formula & symmetry & theory & result \\
\hline
rhombohedral Rh$_2$AuIn$_4$ & R-3m & DFT (r2SCAN) & interband imaginary permittivity ε″ at 3 eV 10; interband imaginary permittivity ε″ at 5 eV 6.3 \\
rhombohedral Ca$_4$Zn$_3$Al & R-3m & DFT (r2SCAN) & interband imaginary permittivity ε″ at 0.5 eV 24; interband imaginary permittivity ε″ at 0.75 eV 11; interband imaginary permittivity ε″ at 1 eV 8.4; interband imaginary permittivity ε″ at 1.25 eV 6.5; interband imaginary permittivity ε″ at 1.5 eV 6.1; interband imaginary permittivity ε″ at 2 eV 11 \\